DFT results

The (110) surface of Ta6Cu8Be15 [Fm-3m] was studied in r2SCAN, where its surface energy equals 2.85 J m⁻².